First-principles data

| Formula | Case | Functional | Remark | Atoms-in-molecules (AIM) charge on Hf in the ground state [e] | Bader charge of Hf with the core hole (hole charge included) [e] |
|---|---|---|---|---|---|
| HfO2(001) (monoclinic, hydroxylated, bridging OH at 7.6 nm⁻²) | surface Hf atom (bonded to 6 O, and to N of the adsorbate; 1.0 Å below the adsorbate-free surface's top heavy atom; one of 2 alike) beside the adsorbed product of the step O-H* + ZrCp(NMe2)3 → O-Zr(C5H5)(NMe2)2* + HNMe2, coverage 0.95 per nm² | r2SCAN on r2SCAN+rVV10 geometries | the product may have lower forms | 2.64 | 2.77 |